1. orthorhombic FeCsO2 (Ima2, no. 46): r²SCAN formation energy -1.79 eV/atom
2. Ba2Nb3O9 (P4/mmm): r²SCAN formation energy -3.09 eV/atom